[HSE06+D3] Cd₆(OH)S₅Cl (P2₁/m, monoclinic): total magnetic moment per atom = 0.00 μ_B/atom
[DFT (r2SCAN)] CaGeSiO₅ (C2/c, monoclinic): total magnetic moment per atom = 0.00 μ_B/atom
[DFT (r2SCAN)] barium dititanate (Pnma, orthorhombic): total magnetic moment per atom = 0.00 μ_B/atom
[HSEsol] Ba3SbBO3 (P63/mmc): total magnetic moment per atom = 0.00 μ_B/atom